Computed values

| formula | system | method | remark | core-level Ru 3d5/2 binding energy (from the Fermi level, calibrated to one measured line) [eV] | core-level Ru 3d5/2 binding-energy shift (relative to the substrate's own line) [eV] | initial-state part of the Ru 3d5/2 shift (relative to the substrate's own line) [eV] | final-state (screening) part of the Ru 3d5/2 shift (relative to the substrate's own line) [eV] |
|---|---|---|---|---|---|---|---|
| (2×2)-O/Ru(0001) (0.25 ML, hcp hollow) | surface Ru atom (bonded to H and 9 Ru; 1.2 Å below the adsorbate-free surface's top heavy atom; one of 2 alike) beside intact adsorbed SiMe3(NEt2), adsorbate coverage of 0.99 per nm² | r²SCAN ΔSCF on r²SCAN+rVV10 geometries | its lab check passed, but had no case like this | 279.55 | -0.45 | -0.41 | -0.04 |